{"compound": "GaAl4Sb5", "space_group": "I-4m2", "method": "optB86b-vdW", "hole effective mass (harmonic mean over directions) [m_0]": 0.138}
{"compound": "Zr2S3Se", "space_group": "C2/m", "method": "r²SCAN+D3(BJ)", "hole effective mass (harmonic mean over directions) [m_0]": 0.359}
{"compound": "Ti2SnO6 (titanium tin oxide)", "space_group": "P-31m", "method": "revTPSS", "hole effective mass (harmonic mean over directions) [m_0]": 1.249}
{"compound": "ZnTiF6 (zinc titanium fluoride)", "space_group": "Fm-3m", "method": "PBEsol", "remark": "doubtful", "hole effective mass (harmonic mean over directions) [m_0]": 1.192}
{"compound": "BaSr3Te4", "space_group": "P4/mmm", "method": "rev-vdW-DF2", "hole effective mass (harmonic mean over directions) [m_0]": 0.280, "Voigt–Reuss–Hill shear modulus [GPa]": 22.56, "isotropic Young's modulus in the Voigt–Reuss–Hill (VRH) scheme [GPa]": 55.92, "elastic stiffness c11 [GPa]": 63.94, "elastic stiffness c12 [GPa]": 33.19}
{"compound": "Ca2AuO2Br", "space_group": "R-3m", "method": "vdW-DF3-opt2", "remark": "doubtful", "hole effective mass (harmonic mean over directions) [m_0]": 7.017}
{"compound": "MgZn3Ge4As8", "space_group": "P1", "method": "PBEsol", "remark": "doubtful: the gap is so narrow that the bands may be inverted", "hole effective mass (harmonic mean over directions) [m_0]": 0.061}
{"compound": "Cd2ZnSeTe2", "space_group": "Cm", "method": "PBEsol", "hole effective mass (harmonic mean over directions) [m_0]": 0.148, "Voigt–Reuss–Hill shear modulus [GPa]": 17.43, "isotropic Young's modulus in the Voigt–Reuss–Hill (VRH) scheme [GPa]": 46.60, "Hill-averaged Poisson ratio": 0.337, "longitudinal sound velocity vl (polycrystalline) [km s⁻¹]": 3.499}
{"compound": "Li3InAg2At6", "space_group": "P31m", "method": "PBEsol", "hole effective mass (harmonic mean over directions) [m_0]": 1.649}
{"compound": "Rb2GaF5 (rubidium gallium fluoride)", "space_group": "P4/mmm", "method": "r²SCAN", "remark": "doubtful", "hole effective mass (harmonic mean over directions) [m_0]": 5.032}
{"compound": "Cu2Sc2S3Te", "space_group": "C2", "method": "PBEsol", "hole effective mass (harmonic mean over directions) [m_0]": 0.296, "Voigt–Reuss–Hill shear modulus [GPa]": 36.01, "isotropic Young's modulus in the Voigt–Reuss–Hill (VRH) scheme [GPa]": 93.47, "highest Gamma-point phonon wavenumber of the calculated cell [1/cm]": 377.6, "Hill-averaged Poisson ratio": 0.298, "longitudinal sound velocity vl (polycrystalline) [km s⁻¹]": 5.101}
{"compound": "LiCuSc2S4 (lithium copper scandium sulfide)", "space_group": "I-42m", "method": "optB88-vdW", "remark": "doubtful", "hole effective mass (harmonic mean over directions) [m_0]": 2.457}
{"compound": "Ga2AlPTe3", "space_group": "Cm", "method": "HSE06", "remark": "doubtful", "hole effective mass (harmonic mean over directions) [m_0]": 0.355}
{"compound": "KNaMg2As2 (potassium sodium magnesium arsenide)", "space_group": "P4mm", "method": "LDA", "remark": "doubtful", "hole effective mass (harmonic mean over directions) [m_0]": 0.300}
{"compound": "Sn4O2F2IBr", "space_group": "Cmm2", "method": "PBEsol", "hole effective mass (harmonic mean over directions) [m_0]": 1.212, "Voigt–Reuss–Hill shear modulus [GPa]": 17.18, "isotropic Young's modulus in the Voigt–Reuss–Hill (VRH) scheme [GPa]": 45.03, "highest Gamma-point phonon wavenumber of the calculated cell [1/cm]": 408.0, "Hill-averaged Poisson ratio": 0.311, "longitudinal sound velocity vl (polycrystalline) [km s⁻¹]": 3.217}
{"compound": "AgGaSnO4 (silver gallium tin oxide)", "space_group": "I-4", "method": "HSE06", "remark": "doubtful", "hole effective mass (harmonic mean over directions) [m_0]": 2.975}
{"compound": "Mg2Ge3S3Se2", "space_group": "R-3m", "method": "PBEsol", "hole effective mass (harmonic mean over directions) [m_0]": 0.425, "Voigt–Reuss–Hill shear modulus [GPa]": 43.13, "isotropic Young's modulus in the Voigt–Reuss–Hill (VRH) scheme [GPa]": 107.4, "elastic stiffness c11 [GPa]": 127.8, "elastic stiffness c12 [GPa]": 38.69}
{"compound": "Fe2BiNbO6 (iron bismuth niobium oxide)", "space_group": "R3", "method": "r²SCAN", "hole effective mass (harmonic mean over directions) [m_0]": 7.663, "maximum spin magnetic moment on a single atom [μ_B]": 3.610}
{"compound": "CuMg2AlS4 (copper magnesium aluminum sulfide)", "space_group": "I-42m", "method": "r²SCAN", "remark": "doubtful", "hole effective mass (harmonic mean over directions) [m_0]": 1.808}
{"compound": "Mg2LaNbO6 (magnesium lanthanum niobium oxide)", "space_group": "R3", "method": "WC", "hole effective mass (harmonic mean over directions) [m_0]": 1.691}
{"compound": "CsTlPb2Cl6 (cesium thallium lead chloride)", "space_group": "R3", "method": "AM05", "hole effective mass (harmonic mean over directions) [m_0]": 0.352}
{"compound": "BaYAuTe3", "space_group": "P21/m", "method": "r²SCAN", "hole effective mass (harmonic mean over directions) [m_0]": 0.441}
{"compound": "SnPb3Se3Te", "space_group": "R3m", "method": "LDA", "hole effective mass (harmonic mean over directions) [m_0]": 0.421}
{"compound": "KAgTe (potassium silver telluride)", "space_group": "P4/nmm", "method": "PBEsol", "hole effective mass (harmonic mean over directions) [m_0]": 0.294, "Voigt–Reuss–Hill shear modulus [GPa]": 12.04, "isotropic Young's modulus in the Voigt–Reuss–Hill (VRH) scheme [GPa]": 31.31, "elastic stiffness c11 [GPa]": 52.68, "elastic stiffness c12 [GPa]": 8.28}